t-hafnium dioxide by DFT (r2SCAN) (remark: doubtful: it includes the strain energy of another functional's geometry) => formation enthalpy -3.88 eV/atom; vs expt.: HfO2 (phase not stated): formation enthalpy = -271 kcal/mol (298 K)
Rh-Co compound RhCo₄ (space group Immm) by DFT (PBEsol) => mean atomic volume 11.2 Å^3/atom
SnGeS₄ (space group P2/m) by PBE+D3(BJ) => average nearest-neighbor distance around S (CN = 3) 2.501 Å
Co-Ag compound CoAg, film, in (11-20) orientation,, thickness ≈ 8 Å, indexed as {110} in the underlying cubic cell, Pd substituted for the outermost Ag by DFT (PBE) => mean nearest-neighbor separation 2.510 Å, out-of-plane distance between the outermost atoms 6.833 Å, nearest-neighbour distance from a substitution site to the rest of the slab 2.676 Å
L21 Ni₂MnSn(110) slab, thickness t = 4.2 Å by DFT (PBEsol) => surface energy σ 1.50 J/m^2
HfZrSiO₆ (space group P1) by MS2 => calculated bandgap 4.99 eV
BAlN₂(11-20) slab (space group P3m1), thickness t = 4.3 Å by PBE+D4 => surface energy σ 1.79 J/m^2
SrMgF4 (space group Cmc21), Na substituting for Mg, 1 in 4 by DFT (PBE) => total spin moment per cell 0.999 μB, maximum local spin moment 0.143 μB
tungsten iridium oxide WIrO₄ (space group P2₁/c), (001) surface plane, thickness t = 7.8 Å by DFT (LDA) => calculated bandgap 0.00 eV
triiron aluminide (Fe₃Al) (space group Fm-3m), Al-site In, 1 out of 8 by DFT (PBE) => DOS within ~0.4 eV of E_F 0.956 states/eV per atom, spin polarization near E_F -38.53 %, total spin moment per cell 48.23 μB, maximum local spin moment 2.414 μB
SrPd₂PAs (space group P4mm) by DFT (PBE) => single-crystal elastic constant C33 102.2 GPa, single-crystal elastic constant C44 26.48 GPa
aluminum indium nitride AlIn₃N₄ (space group P-43m), Al-site Cd, 1 out of 4 by DFT (r2SCAN) => cell parameter a 4.879 Å, average distance from the impurity site to the 4 nearest atoms 2.243 Å, ΔV/V (per-atom volumes) 2.829 %